Calculated properties

With r2SCAN+rVV10, we obtain for the reaction N-H* + Si2H6 → N-SiH3* + SiH4 (first ligand exchange) on β-Si$_{3}$N$_{4}$ (0001) surface with NH$_{2}$ and NH densities of 6.0 and 6.0 nm⁻², respectively (periodic surface cell, 1.50 nm²) a Bader charge on the reacting N atom in the transition state of -1.84 e and a Bader charge on the reacting H atom in the transition state of 0.40 e.